Simulation summary

According to ωB97X-D3(BJ), gaseous [LiH]2 (name: lithium hydride dimer) has a zero-point energy of 0.335 eV.

At the ωB97X-D3(BJ) level, gaseous Mg(iPr-amd)⁺ (singlet, cation of: (N,N'-diisopropylacetamidinato)magnesium) shows a zero-point energy of 6.719 eV.

According to ωB97X-D3(BJ), gaseous 4-FC6H4NH2⁺ (doublet, cation of: 4-fluoroaniline) has a zero-point energy of 3.018 eV.

According to ωB97X-D3(BJ), gaseous SeS⁻ (doublet, anion of: selenium monosulfide) has a zero-point energy of 0.031 eV and a harmonic wavenumber of 497 cm-1.

According to ωB97X-D3(BJ), gaseous ZnEt2(NHMe2)⁻ (doublet, in loosely held pieces, anion of: (dimethylamine)diethylzinc) (remark: the ion is at best metastable) has a zero-point energy of 6.022 eV.

According to ωB97X-D3(BJ), gaseous Ru(CO)3(OH2)⁻ (doublet, in loosely held pieces, anion of: aquatricarbonylruthenium) has a zero-point energy of 1.290 eV.

According to ωB97X-D3(BJ), gaseous WHF2⁺ (triplet, cation of: difluorohydridotungsten) has a zero-point energy of 0.296 eV.

At the ωB97X-D3(BJ) level, gaseous OsOF (name: fluorooxoosmium) shows a zero-point energy of 0.124 eV.

At the ωB97X-D3(BJ) level, gaseous butyrolactone⁺ (doublet, cation of: γ-butyrolactone) shows a zero-point energy of 2.668 eV.

At the ωB97X-D3(BJ) level, gaseous RuOCl2 (name: dichlorooxoruthenium) (remark: a ground state's spin is unsure) shows a zero-point energy of 0.149 eV.

At the ωB97X-D3(BJ) level, gaseous GaCl2(NEt2)⁻ (doublet, anion of: dichloro(diethylamido)gallium) shows a zero-point energy of 3.825 eV.

At the ωB97X-D3(BJ) level, gaseous CCl3I⁺ (doublet, in loosely held pieces, cation of: trichloroiodomethane) shows a zero-point energy of 0.242 eV, a lowest harmonic wavenumber of 38 cm-1 and a highest harmonic wavenumber of 1087 cm-1.

According to ωB97X-D3(BJ), gaseous Zn(allyl)Cl⁺ (doublet, cation of: (allyl)chlorozinc) has a zero-point energy of 1.920 eV.

According to ωB97X-D3(BJ), gaseous GeBrI2 (name: bromodiiodogermyl radical) has a zero-point energy of 0.066 eV.

According to ωB97X-D3(BJ), gaseous Ru(OH)⁺ (quintet, cation of: hydroxoruthenium) has a zero-point energy of 0.308 eV.

At the ωB97X-D3(BJ) level, gaseous FeCp(SiH3)(CO)⁺ (doublet, rearranged, cation of: carbonyl(cyclopentadienyl)(silyl)iron) (remark: a ground state's spin is unsure) shows a zero-point energy of 3.299 eV.